WC run on monoclinic Sc2NO (space group C2/c), (001) face, 11.1 Å thick film finished: vacuum work function = 1.29 eV
HSE06 run on monoclinic Nb2WMo8 (space group C2/m), (001) face, 13.6 Å thick film finished: vacuum work function = 3.56 eV
r²SCAN run on hexagonal Pd6SiSb2 (space group P-62m), (10-10) face, 6.0 Å thick film finished: vacuum work function = 4.71 eV
HSE06 run on PdTe, (11-20) film, about 10 Å thick (remark: doubtful: this k-mesh is coarse for a metal) finished: vacuum work function = 4.74 eV
r²SCAN run on Bi2AsSe (space group R-3m), (10-10) surface, 10.6 Å film finished: vacuum work function = 4.18 eV
mBEEF run on tetragonal YNiSiN (space group P4/nmm), (100) face, 7.2 Å thick film finished: vacuum work function = 3.64 eV
LDA run on YAu, slab model of the (100) surface, ~11 Å thick, outermost Au replaced by Pd finished: vacuum work function = 3.03 eV
MS-B86bl run on tetragonal YCo2Si2 (space group I4/mmm), (100) face, 5.7 Å thick film finished: vacuum work function = 4.00 eV
HSE06 run on Ca2Rh2Zn (space group C2/c), (100) surface, 14.1 Å film finished: vacuum work function = 3.02 eV
MS1 run on monoclinic Mg4Y3Cu2 (space group C2/m), (100) face, 7.7 Å thick film finished: vacuum work function = 3.48 eV
PBEsol run on orthorhombic CoNiSi (space group Pnma), (001) face, 3.5 Å thick film finished: vacuum work function = 4.54 eV
PBEsol run on V5Cr3, slab model of the (110) surface, ~8 Å thick, outermost Cr replaced by Fe finished: vacuum work function = 4.57 eV